Computed values

According to HSE06 ΔSCF on r2SCAN geometries, a hydroxyl's O at interstitial H (charge -1; with two electrons trapped on metals) in amorphous InZnO_x (In/Zn = 1/1) (remark: a learned potential made the glass; most sites may ionize in a larger cell; some sites aren't minima in HSE06; most sites include a lasting rearrangement of the glass; most sites are probably less stable than at charge +1) has a 1σ of the O 1s CLS (N = 30 sites) of 0.46 eV. At the HSE06 ΔSCF on r2SCAN geometries level, a hydroxyl's O at interstitial H (charge +1) in amorphous InZnO_x (In/Zn = 1/2) (remark: a learned potential made the glass; some sites aren't minima in HSE06; some sites include a lasting rearrangement of the glass) shows a 1σ of the O 1s CLS (N = 27 sites) of 0.42 eV. According to r2SCAN ΔSCF, a hydroxyl's O at an O vacancy holding two H (charge +2) in amorphous In-Ga-Zn-O (In:Ga:Zn = 2:1:3) (remark: a learned potential made the glass; some sites include a lasting rearrangement of the glass) has a 1σ of the O 1s CLS (N = 7 sites) of 0.38 eV. At the HSE06 ΔSCF on r2SCAN geometries level, the O atom (of those within 4 Å) whose 1s level changes most at an O vacancy holding one H (charge -1; with two electrons trapped on metals) in amorphous In-Ga-Zn oxide (In:Ga:Zn = 2:1:1) (remark: not checked against measurements; a learned potential made the glass; most sites may ionize in a larger cell; some sites aren't minima in HSE06; some sites include a lasting rearrangement of the glass; most sites are probably less stable than at charge +1) shows a 1σ of the O 1s CLS (N = 34 sites) of 0.46 eV. According to HSE06 ΔSCF on r2SCAN geometries, the O atom (of those within 4 Å) whose 1s level changes most at interstitial H (charge -1) in amorphous In-Ga-Zn-O (In:Ga:Zn = 1:1:4) (remark: not checked against measurements; a learned potential made the glass; some sites include a lasting rearrangement of the glass; most sites probably have a lower form) has a 1σ of the O 1s CLS (N = 24 sites) of 0.51 eV. According to r2SCAN ΔSCF, the O atom (of those within 4 Å) whose 1s level changes most at an O vacancy holding one H (charge +1) in amorphous InGaO_x (In/Ga = 1/5) (remark: not checked against measurements; a learned potential made the glass; some sites aren't minima in HSE06; some sites include a lasting rearrangement of the glass) has a 1σ of the O 1s CLS (N = 24 sites) of 0.33 eV. According to LAK ΔSCF on r2SCAN geometries, a hydroxyl's O at interstitial H (charge -1; with two electrons trapped on metals) in amorphous InGaZnO4 of low density (4.75 g/cm³) (remark: a learned potential made the glass; some sites may ionize in a larger cell; some sites aren't minima in HSE06; some sites include a lasting rearrangement of the glass; most sites are probably less stable than at charge +1) has a 1σ of the O 1s CLS (N = 34 sites) of 0.51 eV. At the HSE06 ΔSCF on r2SCAN geometries level, a hydroxyl's O at an O vacancy holding two H (charge +2) in amorphous In-Ga-Zn-O (In:Ga:Zn = 4:1:1) (remark: a learned potential made the glass; some sites aren't minima in HSE06; some sites include a lasting rearrangement of the glass) shows a 1σ of the O 1s CLS (N = 7 sites) of 0.34 eV.